Relaxed structures from a DFT study of C on Si's site near the interface of SiO2 on the polar faces of 4H-SiC (model 3)

They can include metastable forms and reference structures, such as a clean host or a free molecule. Learned potentials proposed many of the starting structures, and made any amorphous part.

A periodic cell (C92H8O62Si118, charge -2), relaxed in r2SCAN:
280
Lattice="11.0972 0 0 -0.4268 11.089 0 -0.2774 0.1456 26.3739" pbc="T T T"
C 8.03 0.788 0.649
C 4.107 4.488 0.581
C 3.27 7.476 0.579
C 0.031 0.048 0.729
C 5.024 1.52 0.686
C 1.953 2.177 0.742
C 10.126 3.007 0.716
C 7.125 3.761 0.656
C 1.15 5.213 0.735
C 6.308 6.704 0.745
C 5.505 9.641 0.663
C 9.294 5.961 0.772
C 0.33 8.164 0.778
C 8.508 8.977 0.796
C 2.405 10.403 0.817
Si 3.711 2.747 1.221
Si 9.766 1.256 1.259
Si 6.735 2.022 1.29
Si 0.723 3.49 1.327
Si 8.841 4.236 1.301
Si 5.839 4.974 1.282
Si 2.863 5.732 1.253
Si 8.026 7.198 1.324
Si 5.009 7.936 1.285
Si 7.172 10.181 1.346
Si 4.184 10.876 1.264
Si -0.109 6.448 1.354
Si 2.027 8.649 1.358
Si 10.225 9.44 1.388
Si 1.619 0.534 1.6
C 9.733 1.264 3.189
C 6.731 2.01 3.185
C 3.725 2.749 3.154
C 0.75 3.486 3.221
C 8.857 4.225 3.2
C 5.859 4.968 3.179
C 2.887 5.718 3.169
C -0.095 6.447 3.239
C 8.02 7.205 3.215
C 5.013 7.929 3.186
C 2.042 8.654 3.248
C 7.171 10.152 3.224
C 4.17 10.876 3.184
C 10.18 9.414 3.269
C 1.617 0.53 3.394
Si 6.306 0.285 3.837
Si 8.444 2.496 3.828
Si 5.441 3.243 3.811
Si 2.463 3.988 3.823
Si 7.58 5.462 3.826
Si 4.588 6.203 3.824
Si 6.729 8.421 3.838
Si 3.347 1.034 3.876
Si 0.316 1.779 3.9
Si 10.568 4.723 3.854
Si 1.614 6.931 3.863
Si 9.73 7.683 3.871
Si 3.747 9.155 3.852
Si 0.771 9.874 3.936
Si 8.884 10.64 3.865
C 6.313 0.277 5.733
C 8.45 2.494 5.728
C 5.455 3.237 5.713
C 2.473 3.981 5.727
C 10.583 4.721 5.749
C 7.59 5.457 5.725
C 4.598 6.198 5.722
C 6.735 8.412 5.733
C 3.751 9.155 5.747
C 3.34 1.026 5.763
C 0.333 1.769 5.78
C 1.622 6.932 5.756
C 9.732 7.677 5.763
C 0.772 9.884 5.809
C 8.882 10.63 5.759
Si 5.88 4.965 6.35
Si 1.624 0.534 6.41
Si 9.727 1.267 6.389
Si 6.738 2.003 6.354
Si 3.754 2.753 6.372
Si 0.77 3.494 6.39
Si 8.877 4.223 6.362
Si 2.899 5.701 6.378
Si -0.083 6.445 6.394
Si 8.021 7.181 6.369
Si 5.029 7.919 6.37
Si 2.052 8.651 6.409
Si 10.156 9.396 6.416
Si 7.17 10.132 6.374
Si 4.184 10.874 6.383
C 6.745 1.995 8.234
C 8.892 4.222 8.242
C 5.884 4.962 8.232
C 1.626 0.53 8.302
C 9.738 1.259 8.262
C 3.753 2.747 8.25
C 0.78 3.488 8.275
C 2.9 5.7 8.264
C -0.072 6.448 8.282
C 8.033 7.179 8.25
C 5.033 7.913 8.252
C 2.052 8.651 8.292
C 10.164 9.395 8.305
C 7.178 10.121 8.259
C 4.182 10.867 8.261
Si 8.036 0.761 8.884
Si 5.028 1.51 8.881
Si 2.059 2.261 8.937
Si 10.17 2.979 8.9
Si 7.176 3.73 8.851
Si 4.174 4.465 8.895
Si 1.198 5.209 8.933
Si 9.317 5.952 8.896
Si 6.327 6.689 8.876
Si 3.329 7.418 8.921
Si 8.461 8.891 8.931
Si 5.467 9.636 8.896
Si 2.48 10.373 8.93
Si -0.515 11.123 8.945
Si 0.35 8.168 8.96
C 7.185 3.731 10.711
C 6.338 6.691 10.749
C 8.045 0.748 10.757
C 5.028 1.504 10.754
C 2.068 2.26 10.839
C 10.179 2.966 10.779
C 4.17 4.464 10.774
C 1.198 5.205 10.827
C 9.335 5.952 10.776
C 3.332 7.413 10.81
C 8.474 8.878 10.837
C 5.472 9.63 10.776
C 2.483 10.366 10.821
C -0.515 11.123 10.848
C 0.358 8.173 10.877
Si 6.754 1.995 11.309
Si 8.905 4.215 11.348
Si 5.891 4.963 11.327
Si 1.636 0.526 11.447
Si 5.048 7.9 11.406
Si 7.183 10.118 11.414
Si 4.198 10.867 11.415
Si 9.714 1.27 11.483
Si 3.794 2.751 11.479
Si 0.767 3.482 11.484
Si 2.902 5.691 11.476
Si -0.068 6.435 11.491
Si 8.042 7.131 11.455
Si 2.081 8.644 11.514
Si 10.167 9.406 11.527
C 6.764 1.975 13.112
C 5.872 4.976 13.139
C 8.933 4.225 13.164
C 1.659 0.524 13.309
C 5.061 7.876 13.272
C 7.172 10.098 13.285
C 4.217 10.864 13.298
C 9.689 1.283 13.422
C 3.839 2.753 13.402
C 0.756 3.487 13.379
C 2.906 5.691 13.363
C -0.057 6.436 13.392
C 8.045 7.088 13.373
C 2.112 8.639 13.458
C 10.169 9.426 13.471
Si 6.351 0.32 13.807
Si 3.386 1.025 13.919
Si 0.367 1.746 13.942
Si 8.328 2.63 13.92
Si 5.664 3.276 13.891
Si 7.554 5.239 13.901
Si 4.636 6.137 13.876
Si 6.767 8.338 13.871
Si 10.535 4.717 13.979
Si 9.737 7.647 14.027
Si 3.884 9.14 13.995
Si 0.838 9.909 14.018
Si 8.804 10.647 14.045
Si 2.495 3.959 14.103
Si 1.647 6.891 14.088
C 7.161 3.715 15.119
O 6.459 0.568 15.413
O 3.344 0.862 15.543
O 4.799 6.01 15.495
H 9.715 7.649 15.503
O 6.735 8.242 15.491
O 10.116 4.868 15.574
O 4.269 9.159 15.619
O 2.408 3.962 15.652
O 1.563 6.905 15.744
O 1.046 10.062 15.651
O 8.463 10.69 15.67
C 0.236 1.705 15.853
O 10.262 2.186 16.147
H 7.121 3.727 16.201
Si 7.561 0.114 16.524
Si 2.241 0.158 16.478
Si 5.602 8.771 16.531
O 1.035 1.24 16.821
Si 4.667 6.072 17.103
Si 10.181 4.875 17.201
Si 1.664 6.322 17.279
O 6.364 9.985 17.291
O 7.966 1.406 17.366
O 5.225 7.555 17.526
O 0.648 5.093 17.582
O 3.172 5.919 17.638
O 5.525 4.893 17.786
O 2.521 10.782 17.821
O 9.39 3.658 17.899
O 9.472 6.202 17.864
O 1.354 7.51 18.384
Si 8.392 2.502 18.465
O 7.142 3.34 19.07
Si 5.736 4.113 19.195
Si 2.548 10.591 19.425
O 6.228 0.663 19.538
Si 9.511 6.537 19.451
O 9.186 1.71 19.637
O 4.482 3.171 19.582
O 10.294 7.927 19.747
Si 0.796 8.207 19.74
O 3.759 9.589 19.823
O 1.161 9.789 19.771
O 8.006 6.712 19.959
O 3.023 0.953 20.148
O 10.27 5.315 20.256
O 5.853 5.243 20.365
O 5.767 7.906 20.529
Si 3.9 2.2 20.755
Si 6.637 6.584 20.783
Si 4.72 9.044 21.016
Si 6.229 0.66 21.078
Si 9.04 1.719 21.233
O 1.322 7.612 21.174
O 5.049 1.637 21.73
O 2.921 3.114 21.697
O 9.435 3.216 21.724
Si 10.307 4.566 21.694
O 7.612 1.244 21.794
O 5.494 10.245 21.756
O 10.11 0.702 21.937
O 2.868 5.766 22.084
O 3.738 8.267 22.056
O 0.69 4.298 22.285
Si 2.462 7.326 22.277
O 7.035 6.424 22.361
Si 2.293 4.32 22.535
O 9.576 5.56 22.73
O 8.749 9.66 23.231
Si 8.203 6.02 23.385
Si 9.481 11.105 23.367
O 2.005 7.592 23.866
O -0.15 11.067 24.076
O 2.656 4.233 24.153
O 8.655 7.29 24.269
O 9.016 0.838 24.433
Si 8.068 8.761 24.388
O 7.705 4.962 24.486
O 6.46 8.644 24.515
O 7.158 2.452 24.646
O 5.238 4.094 24.601
O 3.954 9.111 24.696
O 5.936 11.127 24.675
O 4.088 6.404 24.758
Si 3.165 7.725 25.033
Si 3.879 4.816 25.066
Si 7.586 1.004 25.158
Si 6.732 3.888 25.168
Si 5.381 9.686 25.171
Si 0.804 0.397 25.531
O 1.356 1.968 25.695
O 8.562 9.428 25.775
O 1.726 10.546 25.767
H 4.755 1.649 25.96
H 9.886 3.173 25.992
H 0.822 5.349 26.009
H 6.05 6.852 26.023
H 9.049 6.125 26.056
H 0.053 8.32 26.054

A periodic cell (C92H8O62Si118, charge -1, net moment 1 μB), relaxed in r2SCAN:
280
Lattice="11.0972 0 0 -0.4268 11.089 0 -0.2774 0.1456 26.3739" pbc="T T T"
C 4.127 4.491 0.575
C 3.276 7.484 0.583
C 0.043 0.046 0.748
C 8.043 0.782 0.658
C 5.036 1.52 0.69
C 1.963 2.176 0.747
C 10.136 3.005 0.727
C 7.148 3.763 0.661
C 1.158 5.213 0.739
C 5.519 9.643 0.678
C 9.303 5.961 0.787
C 6.319 6.705 0.756
C 0.338 8.166 0.79
C 8.515 8.974 0.812
C 2.42 10.405 0.84
Si 3.722 2.748 1.217
Si 2.873 5.733 1.248
Si 9.776 1.255 1.269
Si 6.748 2.022 1.291
Si 0.731 3.489 1.332
Si 8.855 4.236 1.315
Si 5.855 4.973 1.286
Si 8.035 7.197 1.339
Si 5.018 7.936 1.293
Si 4.196 10.878 1.277
Si -0.1 6.448 1.362
Si 2.034 8.651 1.37
Si 10.232 9.439 1.401
Si 7.183 10.18 1.361
Si 1.629 0.536 1.616
C 9.734 1.264 3.2
C 6.733 2.01 3.19
C 3.727 2.75 3.156
C 0.75 3.486 3.228
C 8.859 4.224 3.213
C 5.862 4.967 3.184
C 2.889 5.718 3.17
C -0.094 6.447 3.249
C 8.021 7.204 3.228
C 5.014 7.93 3.195
C 7.172 10.153 3.238
C 4.173 10.877 3.196
C 2.042 8.654 3.26
C 10.18 9.414 3.283
C 1.617 0.532 3.409
Si 6.306 0.287 3.845
Si 8.443 2.496 3.835
Si 5.441 3.242 3.813
Si 2.463 3.988 3.824
Si 7.58 5.461 3.833
Si 4.587 6.202 3.825
Si 6.728 8.421 3.846
Si 3.347 1.036 3.882
Si 0.314 1.78 3.907
Si 10.569 4.723 3.861
Si 1.614 6.93 3.868
Si 9.73 7.683 3.88
Si 3.746 9.156 3.858
Si 0.77 9.874 3.945
Si 8.884 10.64 3.875
C 6.303 0.277 5.743
C 8.44 2.494 5.739
C 5.446 3.237 5.719
C 2.464 3.982 5.732
C 7.582 5.457 5.734
C 4.59 6.198 5.727
C 6.726 8.412 5.743
C 3.331 1.027 5.772
C 0.323 1.769 5.791
C 10.575 4.721 5.758
C 1.613 6.933 5.764
C 9.723 7.678 5.774
C 3.741 9.155 5.756
C 0.762 9.885 5.82
C 8.872 10.631 5.771
Si 1.613 0.534 6.415
Si 9.716 1.268 6.395
Si 6.728 2.003 6.357
Si 3.743 2.754 6.372
Si 0.76 3.494 6.393
Si 8.867 4.223 6.367
Si 5.869 4.965 6.35
Si 2.888 5.702 6.378
Si -0.093 6.445 6.396
Si 8.01 7.181 6.373
Si 5.018 7.918 6.371
Si 2.041 8.652 6.414
Si 10.146 9.397 6.423
Si 7.159 10.133 6.379
Si 4.172 10.875 6.388
C 6.726 1.995 8.241
C 5.866 4.963 8.236
C 1.605 0.53 8.312
C 9.72 1.26 8.275
C 3.734 2.747 8.256
C 0.762 3.488 8.285
C 8.874 4.222 8.253
C 2.881 5.702 8.269
C -0.092 6.449 8.289
C 8.014 7.179 8.257
C 5.013 7.914 8.258
C 2.032 8.654 8.302
C 10.145 9.396 8.316
C 7.158 10.122 8.269
C 4.159 10.867 8.271
Si 8.016 0.761 8.889
Si 5.008 1.51 8.878
Si 2.039 2.259 8.936
Si 10.151 2.978 8.904
Si 7.156 3.729 8.851
Si 4.156 4.467 8.888
Si 1.177 5.21 8.928
Si 9.295 5.954 8.899
Si 6.307 6.69 8.876
Si 3.308 7.421 8.919
Si 8.44 8.891 8.933
Si 5.445 9.637 8.895
Si 2.454 10.376 8.938
Si 0.328 8.167 8.962
Si 10.56 11.124 8.954
C 7.157 3.729 10.714
C 8.016 0.748 10.768
C 5 1.503 10.756
C 2.042 2.26 10.849
C 10.151 2.965 10.797
C 4.144 4.466 10.772
C 1.167 5.206 10.831
C 9.303 5.953 10.782
C 6.309 6.693 10.753
C 3.3 7.418 10.813
C 8.444 8.876 10.842
C 5.439 9.632 10.778
C 2.443 10.373 10.841
C 0.327 8.169 10.882
C 10.549 11.125 10.867
Si 6.724 1.995 11.308
Si 8.872 4.219 11.348
Si 5.867 4.965 11.322
Si 2.873 5.697 11.449
Si 5.018 7.903 11.401
Si 7.15 10.114 11.412
Si 4.165 10.867 11.414
Si 1.593 0.532 11.474
Si 9.679 1.269 11.499
Si 3.772 2.75 11.456
Si 0.744 3.483 11.467
Si -0.106 6.434 11.494
Si 8.01 7.133 11.459
Si 2.043 8.645 11.516
Si 10.135 9.4 11.528
C 6.717 1.971 13.115
C 5.84 4.977 13.139
C 8.892 4.221 13.162
C 5.016 7.879 13.27
C 7.132 10.089 13.28
C 4.176 10.867 13.296
C 1.592 0.546 13.357
C 3.812 2.749 13.396
C 0.699 3.478 13.396
C 2.868 5.693 13.35
C -0.104 6.427 13.401
C 8.003 7.088 13.386
C 9.637 1.284 13.463
C 2.065 8.638 13.463
C 10.134 9.415 13.467
Si 6.318 0.31 13.809
Si 3.342 1.015 13.924
Si 8.27 2.634 13.919
Si 5.643 3.282 13.895
Si 7.52 5.243 13.908
Si 4.609 6.144 13.861
Si 6.721 8.337 13.881
Si 0.278 1.755 14.02
Si 2.482 3.961 13.954
Si 10.477 4.714 13.998
Si 9.695 7.644 14.038
Si 3.832 9.144 13.986
Si 0.787 9.908 14.03
Si 8.77 10.617 14.044
Si 1.591 6.894 14.089
C 7.126 3.717 15.128
O 6.461 0.533 15.414
O 3.326 0.872 15.548
O 4.715 5.981 15.478
H 9.681 7.632 15.516
O 6.644 8.228 15.503
O 2.226 3.861 15.55
O 10.095 4.723 15.585
O 4.195 9.182 15.609
O 0.174 1.823 15.673
O 1.517 6.837 15.737
O 0.997 10.058 15.664
O 8.442 10.558 15.659
H 7.133 3.719 16.212
Si 2.208 0.155 16.477
Si 5.508 8.777 16.531
Si 7.139 11.125 16.509
C 0.922 1.486 16.794
Si 4.596 6.074 17.089
Si 10.105 4.653 17.242
O 8.104 1.295 17.297
Si 1.591 6.249 17.28
O 6.29 9.97 17.31
O 5.062 7.579 17.517
O 0.587 5.02 17.567
O 3.101 5.759 17.556
O 0.741 2.037 17.836
O 9.332 3.379 17.779
O 5.534 4.964 17.755
O 2.516 10.767 17.801
O 9.402 6.013 17.881
O 1.398 7.46 18.369
Si 8.22 2.247 18.625
O 7.196 3.484 19.016
Si 5.761 4.167 19.148
O 6.955 1.063 19.439
O 4.502 3.17 19.421
Si 9.514 6.44 19.437
Si 2.551 10.586 19.401
O 9.355 1.813 19.736
O 10.334 7.829 19.7
Si 0.827 8.148 19.729
O 3.856 9.664 19.709
O 1.207 9.734 19.769
O 8.027 6.688 19.98
O 3.07 0.957 20.116
O 10.284 5.237 20.247
O 5.817 5.251 20.361
O 5.792 7.883 20.539
Si 3.947 2.243 20.64
Si 6.66 6.553 20.801
Si 6.526 0.812 20.946
Si 4.805 9.107 20.907
O 1.401 7.568 21.146
Si 9.236 1.761 21.323
O 5.22 1.669 21.441
O 5.725 10.348 21.384
O 3.079 3.178 21.654
Si 10.435 4.602 21.726
O 7.766 1.342 21.878
O 9.671 3.201 21.913
O 10.219 0.643 21.981
O 3.77 8.463 21.997
O 3.082 5.855 22.07
O 0.864 4.446 22.223
Si 2.576 7.397 22.244
O 7.079 6.36 22.37
Si 2.457 4.41 22.488
O 9.677 5.624 22.719
O 8.745 9.638 23.249
Si 8.276 5.992 23.384
Si 9.514 11.061 23.407
O 2.079 7.629 23.82
O 2.761 4.266 24.107
O -0.128 10.992 24.124
O 8.653 7.267 24.296
O 9.049 0.83 24.448
Si 8.067 8.738 24.406
O 7.843 4.883 24.464
O 6.458 8.622 24.521
O 5.324 4.176 24.593
O 7.14 2.424 24.662
O 3.968 9.143 24.706
O 5.974 11.104 24.664
O 4.13 6.445 24.779
Si 3.188 7.752 25.038
Si 3.946 4.852 25.065
Si 7.613 0.989 25.166
Si 6.798 3.887 25.169
Si 5.402 9.682 25.192
Si 0.822 0.383 25.557
O 1.364 1.96 25.701
O 8.556 9.419 25.787
O 1.749 10.543 25.793
H 4.769 1.643 25.965
H 9.891 3.173 26.002
H 0.823 5.348 26.013
H 6.064 6.856 26.035
H 9.054 6.122 26.07
H 0.058 8.324 26.065

A periodic cell (C92H8O62Si118, charge -2), relaxed in r2SCAN:
280
Lattice="11.0972 0 0 -0.4268 11.089 0 -0.2774 0.1456 26.3739" pbc="T T T"
C 4.111 4.489 0.586
C 3.268 7.48 0.584
C 0.032 0.044 0.743
C 8.027 0.783 0.663
C 5.021 1.518 0.689
C 1.952 2.177 0.74
C 10.123 3.005 0.72
C 7.125 3.759 0.664
C 1.149 5.214 0.736
C 6.308 6.704 0.75
C 5.506 9.637 0.673
C 9.292 5.961 0.781
C 0.327 8.167 0.784
C 8.504 8.974 0.813
C 2.411 10.403 0.838
Si 3.707 2.746 1.22
Si 9.767 1.256 1.272
Si 6.731 2.018 1.304
Si 0.72 3.49 1.332
Si 8.842 4.236 1.314
Si 5.839 4.979 1.296
Si 2.862 5.734 1.262
Si 8.023 7.196 1.337
Si 5.007 7.931 1.298
Si 4.188 10.878 1.283
Si -0.109 6.449 1.362
Si 2.025 8.649 1.372
Si 10.223 9.439 1.403
Si 7.17 10.18 1.368
Si 1.619 0.539 1.616
C 9.727 1.268 3.195
C 6.725 2.013 3.191
C 3.721 2.752 3.152
C 0.745 3.489 3.223
C 8.853 4.228 3.205
C 5.856 4.971 3.185
C 2.882 5.721 3.172
C -0.101 6.451 3.243
C 8.013 7.207 3.222
C 5.009 7.933 3.195
C 7.167 10.154 3.238
C 4.168 10.88 3.193
C 2.039 8.655 3.256
C 10.176 9.417 3.277
C 1.612 0.535 3.404
Si 6.301 0.29 3.842
Si 8.438 2.502 3.833
Si 5.438 3.247 3.817
Si 2.459 3.993 3.823
Si 7.575 5.463 3.832
Si 4.584 6.205 3.824
Si 6.724 8.425 3.848
Si 3.346 1.038 3.881
Si 0.31 1.784 3.902
Si 10.564 4.727 3.854
Si 1.609 6.933 3.866
Si 9.725 7.686 3.876
Si 3.744 9.161 3.859
Si 0.77 9.876 3.942
Si 8.88 10.644 3.87
C 6.31 0.286 5.739
C 8.448 2.503 5.731
C 5.453 3.247 5.716
C 2.472 3.99 5.728
C 10.579 4.731 5.748
C 7.587 5.467 5.729
C 4.597 6.207 5.725
C 6.731 8.419 5.743
C 3.339 1.036 5.767
C 0.33 1.778 5.783
C 1.619 6.941 5.76
C 9.727 7.685 5.766
C 3.749 9.162 5.753
C 0.769 9.89 5.812
C 8.879 10.639 5.762
Si 1.621 0.541 6.406
Si 9.722 1.275 6.388
Si 6.735 2.015 6.353
Si 3.752 2.764 6.37
Si 0.765 3.506 6.384
Si 8.87 4.234 6.36
Si 5.876 4.972 6.352
Si 2.896 5.71 6.376
Si -0.089 6.455 6.391
Si 8.016 7.19 6.373
Si 5.023 7.926 6.374
Si 2.05 8.66 6.411
Si 10.152 9.404 6.413
Si 7.166 10.141 6.376
Si 4.179 10.883 6.386
C 6.731 2.007 8.235
C 8.877 4.234 8.241
C 5.87 4.972 8.238
C 1.612 0.537 8.297
C 9.723 1.268 8.263
C 3.742 2.758 8.253
C 0.767 3.502 8.27
C 2.89 5.711 8.266
C -0.087 6.463 8.28
C 8.017 7.19 8.257
C 5.016 7.919 8.264
C 2.043 8.659 8.3
C 10.153 9.405 8.301
C 7.165 10.131 8.262
C 4.169 10.877 8.268
Si 7.162 3.739 8.849
Si 8.017 0.772 8.882
Si 5.017 1.52 8.878
Si 2.043 2.267 8.918
Si 10.151 2.991 8.885
Si 4.161 4.476 8.896
Si 1.186 5.228 8.914
Si 9.303 5.964 8.891
Si 6.312 6.697 8.882
Si 3.311 7.425 8.933
Si 8.45 8.904 8.926
Si 5.454 9.643 8.891
Si 2.463 10.383 8.925
Si 10.568 11.132 8.939
Si 0.337 8.183 8.953
C 7.162 3.739 10.712
C 8.018 0.76 10.76
C 5.011 1.511 10.757
C 2.044 2.274 10.809
C 10.148 2.982 10.764
C 4.15 4.472 10.789
C 1.18 5.231 10.807
C 9.316 5.966 10.772
C 6.317 6.696 10.759
C 3.3 7.419 10.848
C 8.46 8.891 10.833
C 5.452 9.629 10.772
C 2.457 10.379 10.824
C -0.534 11.134 10.841
C 0.339 8.194 10.873
Si 6.732 2.01 11.322
Si 8.877 4.233 11.343
Si 5.878 4.967 11.339
Si 1.61 0.552 11.44
Si 0.74 3.504 11.403
Si 8.025 7.148 11.45
Si 5.029 7.903 11.408
Si 7.165 10.126 11.399
Si 4.181 10.87 11.393
Si 9.693 1.285 11.464
Si 3.766 2.747 11.451
Si 2.875 5.686 11.482
Si -0.091 6.461 11.472
Si 2.046 8.671 11.526
Si 10.151 9.424 11.521
C 6.729 1.99 13.13
C 8.905 4.247 13.155
C 5.862 4.977 13.152
C 1.622 0.579 13.325
C 0.721 3.533 13.278
C 5.028 7.877 13.28
C 7.154 10.102 13.27
C 4.202 10.852 13.266
C 9.649 1.302 13.405
C 3.801 2.754 13.401
C 2.862 5.665 13.45
C -0.076 6.477 13.369
C 8.027 7.111 13.365
C 2.071 8.687 13.506
C 10.159 9.454 13.485
Si 6.331 0.318 13.775
Si 0.279 1.816 13.802
Si 3.387 1.004 13.869
Si 8.295 2.659 13.939
Si 2.416 3.891 13.949
Si 10.507 4.76 13.928
Si 7.543 5.257 13.941
Si 4.634 6.132 13.877
Si 6.746 8.346 13.855
Si 5.659 3.298 13.955
Si 9.713 7.671 14.021
Si 3.855 9.146 13.99
Si 8.789 10.654 14.017
Si 1.6 6.934 14.098
Si 0.794 9.993 14.078
C 7.167 3.741 15.154
O 6.419 0.489 15.395
O 3.48 0.804 15.498
O 0.333 2.046 15.49
O 10.262 4.855 15.527
O 4.788 5.983 15.5
H 9.701 7.645 15.499
O 6.694 8.248 15.483
O 2.157 3.449 15.645
O 4.213 9.139 15.627
O 8.457 10.652 15.65
O 0.959 10.326 15.729
O 1.57 6.937 15.757
C 1.388 2.49 16.104
H 7.227 3.711 16.235
Si 2.393 0.243 16.535
Si 5.548 8.742 16.514
Si 7.104 11.094 16.462
O 1.789 1.728 17.102
Si 4.675 6.061 17.099
Si 10.244 4.701 17.186
Si 1.67 6.365 17.293
O 6.307 9.938 17.307
O 7.89 1.228 17.412
O 0.724 5.107 17.545
O 5.186 7.544 17.539
O 3.168 5.841 17.567
O 9.694 3.366 17.715
O 5.531 4.892 17.797
O 9.503 6.062 17.844
O 2.612 10.679 17.829
O 1.461 7.541 18.415
Si 7.743 1.793 18.888
O 7.096 3.267 19.062
Si 5.731 4.111 19.192
Si 9.547 6.447 19.399
Si 2.567 10.555 19.436
O 4.475 3.14 19.549
O 6.621 0.802 19.627
O 10.326 7.86 19.69
O 9.083 1.561 19.764
Si 0.813 8.176 19.76
O 3.859 9.652 19.827
O 1.198 9.762 19.812
O 8.042 6.658 19.934
O 3.035 0.941 20.119
O 10.325 5.288 20.269
O 5.869 5.211 20.377
O 5.807 7.866 20.532
Si 3.869 2.205 20.732
Si 6.693 6.54 20.782
Si 4.769 9.004 21.004
Si 6.345 0.678 21.216
O 1.338 7.592 21.194
Si 9.115 1.702 21.355
O 5.071 1.589 21.626
O 2.967 3.112 21.718
Si 10.364 4.569 21.708
O 5.617 10.229 21.656
O 9.52 3.198 21.764
O 10.157 0.659 22.015
O 7.653 1.288 21.962
O 3.754 8.294 22.038
O 2.924 5.772 22.084
O 0.747 4.304 22.292
Si 2.488 7.326 22.296
O 7.083 6.384 22.354
Si 2.34 4.335 22.56
O 9.625 5.557 22.741
O 8.726 9.638 23.251
Si 8.242 5.989 23.401
Si 9.496 11.054 23.444
O 2.025 7.6 23.863
O -0.136 10.993 24.122
O 2.693 4.231 24.16
O 8.655 7.269 24.282
Si 8.05 8.732 24.413
O 9.028 0.83 24.464
O 7.754 4.905 24.471
O 6.443 8.613 24.512
O 5.266 4.122 24.594
O 7.134 2.425 24.657
O 3.957 9.116 24.689
O 5.96 11.096 24.661
O 4.09 6.412 24.758
Si 3.906 4.826 25.092
Si 3.171 7.732 25.059
Si 7.589 0.989 25.188
Si 6.747 3.874 25.186
Si 5.384 9.67 25.197
Si 0.815 0.38 25.566
O 1.348 1.958 25.691
O 8.535 9.423 25.783
O 1.744 10.543 25.784
H 4.753 1.643 25.964
H 9.88 3.172 25.996
H 0.817 5.352 26.011
H 6.051 6.85 26.029
H 9.049 6.121 26.066
H 0.05 8.327 26.06
